Ti2V2C3 (C2/m) by MACE-MPA-0 (machine-learned potential) → enthalpy of formation -0.8 eV per atom
Cs2NbCl4Br2 (I4/mmm) by PET-OMat-S (machine-learned potential) → compression modulus 8 GPa
Ag₃PTe₄ (Pmn2₁, no. 31), Br_Te center (site 3 of 3), doped with 12.5% bromine by HSE (remark: doubtful) → calculated largest gap near E_F 0.563 eV
Fe₂O₉SnSr₃ (P3̄, no. 147), V_Sr⁰ center (site 2 of 2), 45-atom supercell, referenced to the pure elements by N12 (remark: doubtful: it includes the strain energy of another functional's geometry) → formation energy E_f 7.1 eV
In₅Sc₃ (Cmmm, no. 65), V_In⁰ center (site 1 of 3), calculated in a cell of 32 atoms by r2SCAN+SOC → average DOS within approximately ±0.4 eV of the Fermi level 0.599 states/eV per atom
InZr₂ (C2/m, no. 12), (001) face, 13.8 Å thick film by r²SCAN → vacuum work function 3.6 eV
AgCo (P3m1, no. 156), (112̄0) face, 8.1 Å thick film by r²SCAN → specific surface energy 1.2 J m-2
Ga₂InSb₃ (C222₁, no. 20), (010) face, 9.4 Å thick film by GGA-PBEsol → average nearest-neighbour interatomic distance 2.860 angstrom, z_max − z_min of the slab's atomic positions 7.727 angstrom, shortest interatomic distance d_min 2.786 angstrom
Ni4AgAl5 (P4/mmm), neutral Ni-on-Ag antisite, 40-atom cell, from the pure elements by HSE (remark: doubtful: it includes the strain energy of another functional's geometry) → formation energy E_f -0.8 eV
Li₂O (Fm3̄m, no. 225), (110) face, 8.1 Å thick film by SCAN → CBM depth below vacuum 1.2 eV
Al₄ScY₅ (P4/mmm, no. 123), (110) face, 10.1 Å thick film by BEEF-vdW → vacuum work function 3.5 eV
C₂SeSnV₄ (P6̄m2, no. 187), P_C center, 1 of 8 replaced by HSE → substitutional energy 0.4 eV